DFT results

1. Mg2ZnO3 in P-3m1, -3.6% [0001] uniaxial strain: RPBE+D4 E_strained − E_unstrained 11.13 meV atom⁻¹, tension-positive uniaxial stress -10.14 GPa
2. Na2MnGeS4 in I-42m, -1.2% equibiaxial strain in (110): MACE-MPA-0 (machine-learned potential) E_strained − E_unstrained 1.434 meV atom⁻¹, average in-plane stress (tensile positive) -0.899 GPa
3. GaAlAsSb in P3m1, -1% equibiaxial strain in (0001): optB88-vdW E_strained − E_unstrained 2.142 meV atom⁻¹, average in-plane stress (tensile positive) -1.313 GPa
4. CdMgBr2I2 in Pmm2, strained +2.4% in shear between [010] and [001]: PBE+D3(BJ) E_strained − E_unstrained 0.452 meV atom⁻¹, shear stress 0.170 GPa
5. t-zirconium oxide, strained +4.5% in shear between [001] and [100]: AM05 E_strained − E_unstrained 1.635 meV atom⁻¹, shear stress 0.982 GPa
6. PtNiSi2 in Pmn2_1, -1% [010] uniaxial strain: SevenNet-0 (machine-learned potential) E_strained − E_unstrained 0.438 meV atom⁻¹, tension-positive uniaxial stress -1.022 GPa
7. CdMg4S4Te in R3m, -1% equibiaxial strain in (0001): DFT (PBE) E_strained − E_unstrained 1.546 meV atom⁻¹, average in-plane stress (tensile positive) -0.918 GPa
8. zinc-blende ZnTe, +0.8% [001] uniaxial strain: bond-order (force field) E_strained − E_unstrained 0.227 meV atom⁻¹, tension-positive uniaxial stress 0.335 GPa
9. Hf3V3Al6C10 in P-3m1, -2.25% biaxial strain in the (0001) plane: MACE-MPA-0 (machine-learned potential) E_strained − E_unstrained 19.91 meV atom⁻¹, average in-plane stress (tensile positive) -13.09 GPa
10. AlB2-type NbB2 in P6/mmm, +1.5% uniaxial strain along [1-100]: PET-OMat-S (machine-learned potential) E_strained − E_unstrained 3.078 meV atom⁻¹, tension-positive uniaxial stress 7.105 GPa
11. SnZnSi2O6 in C2/c, +0.75% biaxial strain in the (100) plane: r2SCAN meta-GGA E_strained − E_unstrained 0.436 meV atom⁻¹, average in-plane stress (tensile positive) 0.903 GPa
12. TiMoSe2S2 in P-6m2, biaxially strained by -3% in the (0001) plane, cell otherwise fixed: GFN1-xTB (tight binding) (remark: doubtful: it relaxed to a cell whose proportions differ from the given one's by over 8%) E_strained − E_unstrained 17.07 meV atom⁻¹, average in-plane stress (tensile positive) -5.249 GPa
13. hexagonal-diamond Ge in P63/mmc, -1.6% biaxial strain in the (10-10) plane: Tersoff (force field) E_strained − E_unstrained 6.573 meV atom⁻¹, average in-plane stress (tensile positive) -2.984 GPa
14. beta-tin monotelluride, +1% equibiaxial strain in (001): DFT (PBEsol) E_strained − E_unstrained 2.590 meV atom⁻¹, average in-plane stress (tensile positive) 1.309 GPa
15. Hf3Ge2 in P4/mbm, +2.4% uniaxial strain along [110]: PET-MAD-S 1.6 (machine-learned potential) E_strained − E_unstrained 4.259 meV atom⁻¹, tension-positive uniaxial stress 3.125 GPa
16. SnSi2Ge3 in P3m1, -0.5% equibiaxial strain in (0001): r2SCAN meta-GGA E_strained − E_unstrained 0.717 meV atom⁻¹, average in-plane stress (tensile positive) -0.861 GPa